Calculations on Sn2Ge3C (space group #8) with GGA-PBEsol yield a V/N of 21.9 Å³ per atom.
With HSE06+D3, we obtain for GaSeBr (space group P21/m) (on the lattice of GaSeCl) (remark: without LO-TO splitting) a highest Γ-point phonon frequency of 338 1/cm.
With PET-OMat-S (machine-learned potential), we obtain for Ti2NbW3N6 (space group R3) a formation energy from the elements of -0.82 eV/atom.
Calculations on Mn2RuC6P6 (space group #162) with r2SCAN meta-GGA (remark: not the ground state) yield a ρ_calc of 2.566 g/cm³, an average nearest-neighbour interatomic distance of 1.764 Å, an a-axis lattice constant of 7.192 Å and a first-shell ⟨d⟩ at the P site of 1.604 Å.
With GGA-PBEsol, we obtain for V2PdN (space group #160) an elastic tensor component C13 of 165.7 GPa, an elastic tensor component C33 of 415.0 GPa, an elastic tensor component C44 of 77.25 GPa, an orientationally averaged unscreened plasma frequency of 3.908 eV, a Drude ħω_p (ab-plane component) of 4.246 eV and a bare c-axis plasma frequency ω_p,c of 3.125 eV.
With r2SCAN meta-GGA, we obtain for LaYCu2O4 (space group P-3m1) a static dielectric constant ε_0 of 11.7.
With HSE06 hybrid DFT, we obtain for In3AlSb2As2 (space group #5) (at p = 2 GPa) a distance from As to its farthest first-shell neighbor of 2.635 Å and a volumetric strain of -3.375 %.
Calculations on AsSeCl (space group #156) (at p = 4 GPa) with DSH yield a calculated bandgap energy of 1.54 eV.